Task: estimate the HSE06 result for Sb₂Te₂S [R3̄m].
Answer: computed band gap 0.47 eV

Task: estimate the r²SCAN result for BeZnSn2As4 [I-4].
Answer: computed band gap 0.78 eV